Calculated properties

HSE12s gives Sr4Ag in I4/m, #87 an electronic DOS in a window of about ±0.2 eV centered on the Fermi energy of 1.058 states/eV per atom.
HSE06 predicts that Va_Ge (q = 0) (site 8 of 8) in SnGe4 in Cm, #8 (30-atom host supercell) has an electronic DOS in a window of about ±0.4 eV centered on the Fermi energy of 0.180 states/eV per atom.
rMS-RPBEl gives LaCuCoP2 in I-4m2, #119 (remark: doubtful: it includes the strain energy of another functional's geometry) an E_form of -0.8 eV atom⁻¹.
r2SCAN predicts that V substituting for W (site 2 of 2) in W3Cr2N5 in P-6m2 (1 in 12) has a lattice parameter a of 2.800 Å, a lattice constant c of 13.71 Å, an average bond length at the dopant site (6 nearest neighbors) of 2.153 Å and an atomic volume change ΔΩ/Ω0 of -0.803 %.
r2SCAN gives the (001) face of Ti8Nb in I4/mmm, #139 (4.0 Å thick film) a mean nearest-neighbour distance of 2.715 Å, a vertical distance between the film's topmost and bottommost nuclei of 1.821 Å and a shortest interatomic distance d_min of 2.708 Å.
GAM gives Sc substituting for Ti in Ta5Ti2C7 in R-3m (25% Sc) an electronic DOS in a window of about ±0.4 eV centered on the Fermi energy of 0.290 states/eV per atom.
GAM gives Va_Ag (q = 0) (site 4 of 4) in Ag7Cu in P-1, #2 (24-atom host supercell) (remark: doubtful: the k-mesh, or the interpolation on it, may be too coarse) an electronic DOS in a window of about ±0.4 eV centered on the Fermi energy of 0.255 states/eV per atom.
PBEsol gives the (11-20) surface of BaPtZn in P-6m2 (13.2 Å film) a theoretical electronic band gap of 0.0 eV.
AM05 gives the (110) face of Ti6C3O2 in C2/m, #12 (13.0 Å thick film) a work function Φ of 2.5 eV.
HSE06 predicts that CoTeI in P21/m, #11 has a theoretical minimum vertical band gap of 1.418 eV and a hole effective mass (harmonic mean over directions) of 0.918 m_e.
PBEsol gives the (010) face of Sc3PTe in P21/m, #11 (3.9 Å thick film) a work function Φ of 3.4 eV.
PBEsol predicts that Li_Mn in Cu3Au-type MnNi3 (1 out of 8) has a substitutional energy of 0.5 eV.